* 4H-SiC(0001) with 1 ML of H atop the surface Si atoms, band of the bend of SiH bonded to three C (8 modes per cell) at the reacting site after the step Si-H* + MoO2Cl2 → Si-MoO2Cl* + HCl, A_cell = 1.0 nm²: rev-vdW-DF2 (remark: not checked against measurements; the product may have lower forms; less sure, as it couples to atoms that were held) integrated IR absorption intensity per cell, polarised along the surface normal 0.5 km/mol
* lone Co adatom on the Al-alloyed Cu(111) surface, with Al in 25% of top-layer sites: transition-state theory on PBEsol with r2SCAN+rVV10's prefactor (remark: not checked against measurements; the added element's arrangement is assumed; only a scale, as the barrier is under 3 kT) hop frequency per pathway in the easiest direction at 250 °C 2.1e+11 s⁻¹, hop frequency per pathway in the easiest direction at 400 °C 3.7e+11 s⁻¹